Simulation summary

* Ir (iridium) in Fm-3m, no. 225, freestanding 0.27-nm-thick (110)-oriented thin film, [1-10] transport, 2 ML slab, 300 K: PBEsol on rescaled r²SCAN geometries (remark: not checked against measurements) ballistic conductance normalised to width 6.56 G₀/nm, Sharvin conductance per unit cross section GSh/A 1.87 ×10¹⁵ S/m², ratio of ballistic conductance per cross-sectional area to that of the bulk 0.917, σ/σ_bulk in the constant relaxation time approximation with τ = τ_bulk 0.812
* electron-induced dipolar dissociation of gaseous SiH2Cl into Cl⁻ and SiH2⁺: ωB97M-V//ωB97X-D3(BJ) (remark: not checked against measurements) Eth (thermochemical, 0 K) 9.06 eV